DFT results

tetragonal SnAlK in P4/nmm, No. 129 by PBEsol => resistivity at 300 K 52 μΩ cm
NaLiPbO3 in C2/m by PBEsol => formation energy -1.4 eV per atom
trigonal Mg3P2 (trimagnesium diphosphide) in P-3m1, No. 164 by HSE06 => calculated band gap 1.8 eV [measured: Mg3P2 (Ia-3): band gap = 1.6 eV (approximate value)]
cubic Mg2RbCsH6 in Fm-3m, No. 225 by r2SCAN => volume 15 Å³ per atom
rock-salt TlCl in Fm-3m by r²SCAN, of the electrons alone, at long wavelengths => birefringence 0.000, refractive index 2.049 [measured: TlCl (Pm-3m): refractive index = 2.193 (single crystal)]
tetragonal UBa2O2Br2F4 in I4/mmm, No. 139 by r2SCAN => volume 22 Å³ per atom
cubic BiPbLa6 in Fm-3m, No. 225 by PBEsol with the coupling to phonons => Sommerfeld coefficient γ 45.79 mJ/(mol K²)
tetragonal PdBa2O2Cl2 in I4/mmm, No. 139 by r2SCAN => density 5.53 g/cm³, energy above competing phases 37 meV/atom, cohesive energy 4.62 eV/atom, states at Fermi level 0.38 per eV per atom